Computed values

[GGA-PBEsol] GaBN2 (R3m): unit-cell parameter a = 2.880 Å, unit-cell edge length c = 14.30 Å, crystal density = 5.261 g/cm³, mean nearest-neighbour distance = 1.649 Å, smallest interatomic separation = 1.499 Å
[GGA-PBE] ordered ZnIn0.5Ga1.5O4 (Cm): mean Ga–neighbor distance (5 nearest neighbors) = 1.992 Å